Calculated properties

Within r2SCAN, trigonal SrZrP₂O₈ (P3̄, No. 147) is found to have a calculated bandgap of 4.3 eV.
3R-molybdenum(IV) telluride (+1.5% (0001) biaxial strain) was studied in PBEsol+DMFT, where its calculated bandgap equals 0.6 eV. When unstrained MoTe2 (phase not stated) is measured, the band gap is 1.0 eV (approximate).
Within HSE06, trigonal Ti₆C (P3̄1m, No. 162) (using the Ti₆N cell parameters) is found to have a calculated bandgap of 0.0 eV.
Within r²SCANh, KGaSe2 (C2/c) (+1.6% biaxial strain in the (001) plane) is found to have a calculated bandgap of 3.5 eV.
HfFe5 (Cmmm) was studied in HSEsol, where its calculated bandgap equals 0.0 eV.
trigonal Cd₅PbSe₄Te₂ (P3m1, No. 156) was studied in HSE06, where its calculated bandgap equals 1.2 eV.
Within HSE06, triclinic LuMoO₄Br (P1̄, No. 2) (+1.6% [001] uniaxial strain, lateral dimensions fixed) is found to have a calculated bandgap of 3.2 eV.
Within evGW@r²SCAN, GaAsSiSe (P3m1) is found to have a calculated bandgap of 1.7 eV.